{"formula": "bixbyite indium(III) oxide", "case": "Mn_{In} center, lowest-energy configuration for each charge state", "xc": "DD-r2SCAN", "remark": "not checked against measurements", "ΔV_rel (q = +1, EF = EV) [Å^3]": -10.4, "defect relaxation volume in charge state +1 at EF = E_CBM [Å^3]": -4.7}
{"formula": "InGaZnO4", "sg": "P2/m", "case": "interstitial Na, with its cations ordered, in the lowest form on its migration path", "xc": "DFT-r2SCAN", "remark": "a rival form or path lies close; not checked against measurements", "ΔV_rel (q = +1, EF = EV) [Å^3]": 10.7, "defect relaxation volume in charge state +1 at EF = E_CBM [Å^3]": 13.8}
{"formula": "B2 nickel monoaluminide", "case": "Zr_{Ni} center", "xc": "RPBE", "remark": "not checked against measurements", "relaxation volume [Å^3]": 17.5, "biaxial strain coefficient of the formation energy, (001) plane, tensile strain positive [meV/%]": -112, "strain derivative of the defect formation energy under uniaxial tension along [100] [meV/%]": -34}
{"formula": "IrAl", "sg": "Pm-3m", "case": "Ir_{Al} center", "xc": "DFT-r2SCAN", "defect relaxation volume (216-site supercell) [Å^3]": 3.9, "nearest defect atom–Ir distance [Å]": 2.66, "Bader charge of the Ir defect atom [e]": -0.46}
{"formula": "Cu", "sg": "Fm-3m", "case": "In on Cu's site", "xc": "DFT-r2SCAN", "remark": "the same calculation in PBEsol missed its lab check", "relaxation volume [Å^3]": 9.9, "biaxial strain coefficient of the formation energy, (111) plane, tensile strain positive [meV/%]": -129, "strain derivative of the defect formation energy under uniaxial tension along [100] [meV/%]": -17}
{"formula": "β-Si3N4", "sg": "P63/m", "case": "interstitial Ag, in its lowest form at each charge", "xc": "DFT-r2SCAN", "remark": "not checked against measurements", "relaxation volume ΔV_rel of the 0 charge state [Å^3]": 5.1}
{"formula": "α-aluminum oxide", "case": "P_{O} center, lowest-energy configuration for each charge state", "xc": "DFT-r2SCAN", "remark": "not checked against measurements", "relaxation volume ΔV_rel of the 0 charge state [Å^3]": 16.7}
{"formula": "carbon", "sg": "Fd-3m", "case": "In_{C} center, lowest-energy configuration for each charge state", "xc": "DFT-r2SCAN", "ΔV_rel (q = +1, EF = EV) [Å^3]": 16.2, "defect relaxation volume in charge state +1 at EF = E_CBM [Å^3]": 17.0, "gradient of formation energy against tensile biaxial strain, (001) plane, charge +1, p-type limit (EF at VBM) [meV/%]": -815, "rate of change of the formation energy with uniaxial-stress tensile strain along [110], q = +1, Fermi energy at the valence band edge, lowest value over orientations [meV/%]": -421, "upper limit over orientations of the formation energy vs. tensile strain slope, uniaxial stress along [110], charge +1, Fermi energy at the valence band edge [meV/%]": -383}